DFT results

Compound; System; Method; Remark; DW migration barrier (whole wall, one step) [mJ/m²]
the 180° domain wall on (100) in tetragonal KNbO3; at -2% biaxial strain across the polar axis; r2SCAN; "not checked against measurements; the path didn't fully converge"; 258.7
the 180° domain wall on (31-40) in wurtzite BN; an IDB* with a kink every 3½ cells, whose step moves those kinks, at -4% biaxial strain across the polar axis; LDA on r²SCAN+rVV10 geometries; "not checked against measurements; the path didn't fully converge"; 538.6
the 180° domain wall on (110) in tetragonal BaTiO3; at -1% biaxial strain across the polar axis; LDA on r²SCAN+rVV10 geometries; "not checked against measurements; may not be converged with the cell's length"; 48.0